First-principles data

Ti3Rh3Pt3CuPd2 in P-1, No. 2 by HSE06 → computed band gap 0.00 eV
BaSrLa2Co4O10 in I4/mmm by BEEF-vdW (remark: doubtful: it includes the strain energy of another functional's geometry) → formation enthalpy -2.06 eV per atom
Cu2ZrS3 in P21/m, sheet, 1 layer by LDA → electron affinity χ 4.90 eV
VNiPd6 in P4/mmm by PBEsol+DMFT → computed band gap 0.00 eV
CuBC4N4 (copper(I) tetracyanoborate) in P-43m, No. 215, Cr-on-Cu substitution, 1 in 4 by r²SCAN → net spin magnetisation per cell 5 Bohr magnetons, largest on-site spin moment 3.356 Bohr magnetons
PdTl2Br2Cl4 in I4/mmm, Zn substituting for Tl, 1 in 8 by WC → substitution energy E_sub 0.94 eV
TaMo in P4mm, (110) surface, 6.8 Å film by PBEsol → specific surface energy 3.09 J/m²
MnFeCo3PtNi2 in P2/m, No. 10 by AM05+SOC → net magnetic moment μ 1.56 μB/atom
CaLa2P(11-20) slab in R-3m, No. 166, 6.0 Å film by HISS+SOC (remark: doubtful: it includes the strain energy of another functional's geometry) → specific surface energy 0.81 J/m²
In2TeS in R3m, No. 160 by r2SCAN+D3(BJ) → volume per atom 31.1 A^3/atom
YScGe2 in Pmc21, No. 26, neutral Sc on the Y site, 32-atom cell by r²SCAN → mean outward NN displacement Δr around the defect -0.050 Å, maximum host-atom displacement Δr_max 0.093 Å
WCoNi2(100) slab in I4/mmm, No. 139, 7.0 Å film by HSE03 → computed band gap 0.00 eV